interstitial O at the coincidence interface of Si-terminated CoSi2(111) with N-terminated wurtzite AlN(000-1), most stable site, one solute atom per 1.10 nm², matched at 9:13 surface cells, rotated by 13.9°, AlN strained by 0.7% and 0.7% by r²SCAN (remark: an idealized interface, with no sites tried inside the AlN; a lower, rearranged form isn't counted; may not be fully relaxed) => nearest Si neighbour distance from the O solute 1.78 Å, atoms-in-molecules (AIM) charge of the O solute atom -1.75 e, atomic volume of the O solute (Voronoi) 11.3 Å3
SiCl3N(CH3)2* → N(CH3)2* + SiCl3* on the Si-terminated C49-TiSi2(021) surface (a < c < b) by rev-vdW-DF2 (remark: this method missed its lab check; only an estimate, as no saddle converged) => intrinsic activation energy of the surface step, from the adsorbed reactant 1.66 eV, transition-state level on the energy profile, with the gas-phase reactant as zero 0.97 eV
solution-phase reaction H2O + SiH3(GeH3) → H2 + GeH2(OH)(SiH3) (solvent: water), 1 M undissociated species in pure water, implicit solvent only by ωB97M-V/C-PCM//B3LYP-D4 (remark: checked against only a few measurements) => ΔG_rxn at 25 °C 3.0 kJ mol⁻¹
IGZO [P2/m, no. 10], vacancy–H defect pair (V(Ga)–H(i)), Ga and Zn ordered in rows, charge -1, spin 1/2, about C1 symmetry, nucleus: O with 1 Ga at 1.89 Å and 1 Zn at 2.00 Å, with the most spin by r²SCAN on HSE06 geometries (remark: this charge is never the stable one) => ¹⁷O quadrupolar coupling constant CQ -10.2 MHz, net spin within the atom's Voronoi cell 0.649 electrons
gallium nitride, W in an interstitial position (W(i)), total magnetic moment 2 μB for q = +2 and 1 μB for q = +1, metastable configuration at q = +2 by HSE06 + one-dimensional multiphonon theory (remark: the carrier changes its orbital on the way; such values missed their lab check badly, and real capture can be far faster) => direct MPE electron capture cross section at room temperature (initial charge +2) 1.5e-14 cm², direct MPE electron capture cross section at 150 K (initial charge +2) 3e-14 cm², direct MPE electron capture cross section at 450 K (initial charge +2) 1.1e-14 cm², direct multiphonon electron capture coefficient at room temperature for the defect in charge state +2 4e-07 cm³/s, apparent activation energy for thermally activated electron capture, from σn(T) near 300 K, capture at charge +2 -0.02 eV
abstraction reaction WOCl4 + H → WOCl3 + HCl in the gas phase by PBE0-D3(BJ)//ωB97X-D3(BJ) (remark: the same calculation in ωB97M-V missed its lab check on activation energies; strong spin-orbit coupling is left out) => ΔH‡ (298 K, doublet path, vs. separated reactants) -4.6 kJ mol⁻¹
Mo(CH2CHCH2)Cp(CO)2 adsorbed on Mo(110) precovered with 2.9 CH2CHCH2 per nm², simulation cell of 1.75 nm² in the surface plane by optB88-vdW//rev-vdW-DF2 (remark: the same calculation in rev-vdW-DF2 missed its lab check on clean surfaces; the layer rearranges into a higher form than its reference, and a lower one may exist; an adsorbed state may be short-lived; the search may have missed a lower arrangement of the layer) => adsorption energy (negative values indicate binding) -2.46 eV
amorphous HfO2, one Ne atom by rev-vdW-DF2 on r²SCAN+rVV10 geometries (remark: not checked against measurements; a learned potential made the glass; in some cells a structure isn't fully relaxed) => incorporation energy at the lowest-energy site (relative to the isolated gas species, negative if bound, median of 5 supercells) 0.55 eV
Ga-Zn-O in the amorphous phase (Ga:Zn at. ratio 1:1), Ga atom (with a share of the trapped electrons; neighbours O at 1.80, 1.88 and 1.90 Å; nearest metal Zn at 2.56 Å; 1.65 Å from the defect) at an O vacancy (charge 0; the missing O was bonded to 1 Ga and 3 Zn; nearest metals Zn at 1.5 Å, Ga at 1.7 Å, Zn at 1.8 Å, Zn at 2.5 Å and Ga at 3.3 Å) by r²SCAN (remark: a learned potential made the glass) => s-electron gain inside the atomic sphere vs. the same atom with no defect 0.05
face-centred cubic Cu(111) contact with a 4-atomic-layer rocksalt-structure TiC(001) interlayer, stack listed bottom to top, 5:3:5 surface unit cells, maximum strain 1.8%, twist between close-packed rows of successive crystals 14° then 14°, leads aligned by GGA-PBEsol (remark: the same calculation in r2SCAN missed its lab check; an idealized interface) => thermodynamic work of adhesion, upper copper on TiC 2.17 J/m^2
gaseous Ir(C5Me5)(CO)2, name: dicarbonyl(pentamethylcyclopentadienyl)iridium by B2GP-PLYP-D3(BJ)//ωB97X-D3(BJ) (remark: not checked against measurements; the ion is at best metastable; a dipole-bound anion wouldn't show in this basis) => adiabatic electron affinity 0.13 eV
cubic yttria, H–O defect pair (H(i)–O(i)), charge -1, atom: O with 1 H at 1.01 Å, 4 Y at 2.30 to 2.43 Å and 6 O at 2.44 to 2.68 Å, part of the defect by r²SCAN ΔSCF (remark: such values missed their lab check) => O 1s core-level binding energy shift from the defect-free crystal 0.58 eV, initial-state O 1s binding-energy shift with respect to the pristine crystal -0.03 eV, final-state contribution to the O 1s core-level shift relative to the perfect crystal 0.61 eV
native oxide of tungsten, modeled as amorphous WO3 with 4.1 OH per nm², ethanol adsorbed, 1.46 nm² supercell, gas pressure 10 Pa by transition-state theory on r²SCAN+rVV10 (remark: not checked against measurements; one patch of a glass that a learned potential made) => log10 of the fractional coverage of physisorbed or chemisorbed intact molecules in equilibrium with the gas at 250 °C, not counting reactions -4.7
amorphous Ga2O3, O atom (bonded to 3 Ga; 3.56 Å from the defect) at interstitial H (charge +1; as a hydroxyl; nearest metals Ga at 2.4 Å, Ga at 2.4 Å, Ga at 2.7 Å, Ga at 2.7 Å and Ga at 2.7 Å) by LAK on r²SCAN geometries (remark: such values missed their lab check; a learned potential made the glass) => C_Q(¹⁷O) 6.05 MHz
Cu substituting for one Al atom at a depth of 4.9 Å in Al/Sc-terminated Al3Sc(111) by BEEF-vdW on rescaled rev-vdW-DF2 geometries (remark: the same calculation in rev-vdW-DF2 missed its lab check on pure metals) => substitution energy of Cu for Al relative to bulk Cu and bulk Al 0.28 eV
C + I system (two neutral atoms in free space), lowest state found, impact parameter b = 0, vs. Ecm by scalar-relativistic Hartree-Fock (remark: not checked against measurements) => distance of closest approach r0 at E = 1 eV 1.678 Å, distance of closest approach r0 at E = 3 eV 1.577 Å, distance of closest approach r0 at E = 10 eV 1.398 Å, distance of closest approach r0 at E = 30 eV 1.187 Å, distance of closest approach r0 at E = 100 eV 0.909 Å, distance of closest approach r0 at E = 300 eV 0.659 Å
Ge(110) slab with H atoms on the remaining surface sites, band of the wag of SiH2 bonded to C and Ge (mixed with the rock of CH3 bonded to Si; Si-C stretch of CH3 bonded to Si; one mode per cell) at the reacting site after the step SiH3CH3(g) → SiH2CH3* + H* (at two bonded surface atoms (bare Ge and bare Ge)), lateral cell size 1.4 nm² by r²SCAN+rVV10 (remark: not checked against measurements; this method's intensities are noisy on Si and Ge, and weak ones by twofold or more; the product may have lower forms) => infrared band strength per cell for out-of-plane polarisation 9.0 km/mol
fragmentation of gaseous AsO2Cl⁺ to AsO2⁺ and a neutral Cl atom by ωB97M-V//ωB97X-D3(BJ) (remark: not checked against measurements) => dissociation energy D_0 1.55 eV
the gas-phase oxidative addition Ir(CH2CHCH2)(CO)2 + SiH2Cl2 → Ir(CH2CHCH2)(SiH2Cl)Cl(CO)2 by PBE0-D3(BJ)//ωB97X-D3(BJ) (remark: the same calculation in ωB97M-V missed its lab check on transition metals' reaction enthalpies) => molar reaction enthalpy ΔrH at T = 298 K -33.9 kJ mol⁻¹
reaction Co(acac)* + H* → Co* + Hacac* on Si-terminated CoSi2(111), Hacac: acetylacetone (enol), acac: acetylacetonate by harmonic transition-state theory on optB88-vdW//rev-vdW-DF2 (remark: the same calculation in rev-vdW-DF2 missed its lab check on barriers) => base-10 logarithm of the per-site forward rate constant in s⁻¹ at 200 °C and unit coverages 3.9, base-10 logarithm of the per-site forward rate constant in s⁻¹ at 300 °C and unit coverages 5.8, base-10 logarithm of the per-site forward rate constant in s⁻¹ at 400 °C and unit coverages 7.1, 300 °C reverse rate constant per site at unit coverages, log10(k/s⁻¹) 10.6
gallium phosphide [F-43m, no. 216], stretched along [111], otherwise unconstrained by r²SCAN (remark: not checked against measurements) => engineering strain corresponding to the ideal tensile strength 15 %
free-standing (111) slab of polar orthorhombic (Pca21) Hf0.5Zr0.5O2 with 5 cation layers, c-axis polarization, plane-by-plane Hf/Zr alternation, top and bottom each with 4 × (2 F in place of one O) per 45 Å² cell by r²SCAN+rVV10 (remark: not checked against measurements) => ECoN in cation layer 1 (numbered from the positive face of the polarization) 6.5, ECoN in cation layer 2 (numbered from the positive face of the polarization) 6.6, ECoN in cation layer 3 (numbered from the positive face of the polarization) 6.6, ECoN in cation layer 4 (numbered from the positive face of the polarization) 6.3, ECoN in cation layer 5 (numbered from the positive face of the polarization) 6.6
Fe_2 cluster on graphene, unreacted with the surface by GGA-PBEsol (remark: the same calculation in r2SCAN+rVV10 missed its lab check) => energy of the heaped or upright form less the flat-lying form -0.07 eV
gas-phase reaction VCl3(SMe) → VCl3 + SMe by PBE0-D3(BJ) (remark: not checked against measurements) => bond strength as the dissociation enthalpy at T = 298 K 214.4 kJ mol⁻¹, reaction entropy at 298 K and 1 bar 163 J/(mol K)